Task: estimate the DFT-PBEsol result for BeCu2SnSe4 (space group Aem2) (remark: doubtful: it relaxed to a cell whose proportions differ from the given one's by over 8%).
Answer: volume 21 Å^3/atom

Q: What does HISS give for Ti6MoCu (space group Pmmm)?
A: The volume is 16 Å^3/atom.

Task: estimate the DFT (r2SCAN) result for Cd3PtGa3Ge2 (space group P-62m).
Answer: volume 19 Å^3/atom

Q: What does PET-OMAD-S+D3(BJ) (machine-learned potential) give for Cd3Pb2Se4Te (space group No. 160)?
A: The volume is 32 Å^3/atom.

Task: estimate the MACE-MPA-0 (machine-learned potential) result for YNbN2 (space group P3m1) (P3m1 order with 25% unlike pairs).
Answer: volume 12 Å^3/atom

Q: What does MACE-MPA-0 (machine-learned potential) give for Ba2Al3GaO8 (space group No. 143)?
A: The volume is 16 Å^3/atom.

Task: estimate the r²SCAN+rVV10 result for NbMnSe5 (space group No. 11) (remark: not the ground state).
Answer: volume 22 Å^3/atom

Task: estimate the Stillinger-Weber (force field) result for Hg3ZnS2Te2 (space group No. 156).
Answer: volume 28 Å^3/atom